Within r²SCAN+rVV10, a single Pb adatom on monolayer 1T-HfS2 (remark: may depend on the cell and k-mesh) is found to have a nearest-neighbour distance to S at the preferred adsorption site of 2.69 angstrom, an elevation above the unadsorbed surface's outermost atom at the energetically lowest site of 1.71 angstrom, a Bader charge at the lowest-energy site of 1.08 e and a magnitude of the Hirshfeld atomic spin population N↑ − N↓ of the adatom at the minimum-energy site of 0.03 μ_B.